Simulation summary

Formula; Space group; System; Functional; Remark; Result; measured
La2Sn2O7 pyrochlore; -; point defect Pr_La, 1/8 substitution; HISS; doubtful; computed max. energy gap near EF 4.833 eV; undoped La2Sn2O7 (pyrochlore, Fd-3m): band gap 4.3 eV
rhombohedral Y2Sc2GaN5; R-3m, #166; point defect V_Y (q = 0), cell size N_atoms = 30; hybrid DFT (HSE06); doubtful: the moment doesn't fit the electron count, so bands are partly filled on this k-mesh; "computed max. energy gap near EF 1.607 eV; computed energy gap between occupied and unoccupied states 0.000 eV; net spin magnetic moment per cell 2.5 μB; maximum spin magnetic moment on a single atom 0.364 μB"; -